First-principles data

HfZrRu$_2$Sb$_2$ [P$\bar{4}$m2, #115] by HSE => cell volume per atom 20.6 Å³/atom
Pt$_2$Al [I4/mmm, #139] by MACE-MPA-0 (machine-learned potential) => cell volume per atom 14.9 Å³/atom